First-principles data

formula & space group & theory & result \\
\hline
Pt9RuCr2 & #123 & r2SCAN & resistivity–mean free path product along the worst axis 12.5 ×10⁻¹⁶ Ω m²; transport spin polarisation 11 % \\
Pd3RhB2 & #12 & r2SCAN & resistivity–mean free path product along the worst axis 19.4 ×10⁻¹⁶ Ω m² \\
PtPd6Ta2 & #12 & r2SCAN & resistivity–mean free path product along the worst axis 24.4 ×10⁻¹⁶ Ω m² \\
NbZr2Ge6 & #21 & r2SCAN & resistivity–mean free path product along the worst axis 20.8 ×10⁻¹⁶ Ω m² \\